We ran DFT (r2SCAN) on AgIn4F12 (I4/mmm) and found that its interband ε2 (0.5 eV) is 0.00, its interband ε2 (0.75 eV) is 0.16, its interband ε2 (1 eV) is 0.42, its interband ε2 (1.25 eV) is 0.42, its interband ε2 (1.5 eV) is 0.29 and its interband ε2 (2 eV) is 0.12.
We ran r²SCAN+U on CrMoO3 (R-3) and found that its quadrupole coupling size (Mo) is 1.12 MHz, its highest NQR line (Mo) is 0.337 MHz, its field gradient Vzz (O) is -3.90 ×10²¹ V/m², its field gradient's asymmetry (O) is 0.42, its quadrupole coupling size (O) is 2.41 MHz and its highest NQR line (O) is 0.700 MHz.
We ran DFT (r2SCAN) on MgCdO2 (Pmmn) and found that its elastic constant (C11) is 263 GPa, its elastic constant (C12) is 100 GPa, its elastic constant (C13) is 85.6 GPa, its elastic constant (C22) is 241 GPa, its elastic constant (C23) is 123 GPa and its elastic constant (C33) is 271 GPa.
When Ni2CuAuN (P4/mmm) is calculated with DFT (r2SCAN), the interband ε2 (0.5 eV) is 30, the interband ε2 (0.75 eV) is 26, the interband ε2 (1 eV) is 25, the interband ε2 (1.25 eV) is 19, the interband ε2 (1.5 eV) is 15 and the interband ε2 (2 eV) is 19.